DFT results

At the r²SCAN level, a complex of a substitutional aluminum dopant and a substitutional oxygen dopant in diamond (carbon) (charge -2, C1 symmetry, atom: the defect's O, with 1 C and 1 Al as neighbours) shows a bond angle θ(C-O-Al) of 123 deg.